First-principles data

Formula; Space group; Functional; Remark; Net magnetic moment [μB per atom]
Ga2Te3; C2221; r2SCAN+rVV10; -; 0.00
Y2Be2SiO7; P21; r²SCAN; -; 0.00
Zr4W3Mo3Re2; C2/m; r²SCAN; -; 0.00
Ac5Si3; P6_3/mcm, #193; r²SCAN; the magnetic order is undecided; 0.08
MnSb2O4; P4_2/mbc, #135; r2SCAN+U; -; 0.00
PdSbO4; Cmmm, #65; r²SCAN; -; 0.00
PdZn28O30; P3, #143; r²SCAN; -; 0.00
AlHf; P4/mmm, #123; r²SCAN; -; 0.00